{"formula": "the reaction CH3OH* → CH3O* + H* on Mo(110) precovered with 1.8 CH2CHCHCH2 per nm²", "case": "1.12 nm² cell", "xc": "RPBE//rev-vdW-DF2", "remark": "the layer has a lower arrangement that the search missed; any barrier to entering the layer is left out", "energy of the transition state relative to the gas-phase reactant [eV]": 0.22}
{"formula": "surface reaction CH3CH2I(ads) → CH3CHI(ads) + H(ads) on Cp-covered Ir(111) (1.9 Cp nm⁻²)", "case": "surface cell area 1.61 nm²", "xc": "rev-vdW-DF2", "remark": "this method missed its lab check on clean surfaces' barriers; the layer has a lower arrangement that the search missed; any barrier to entering the layer is left out; further bonds break past the saddle", "energy of the transition state relative to the gas-phase reactant [eV]": 0.09}
{"formula": "reaction HI* → H* + I* on Ru(0001) precovered with 1.3 cod per nm²", "case": "1.59 nm² cell, cod: 1,5-cyclooctadiene", "xc": "optB88-vdW//rev-vdW-DF2", "remark": "the same calculation in rev-vdW-DF2 missed its lab check on clean surfaces' barriers; any barrier to entering the layer is left out; the saddle is mainly another motion than the bond's breaking", "energy of the transition state relative to the gas-phase reactant [eV]": -0.50}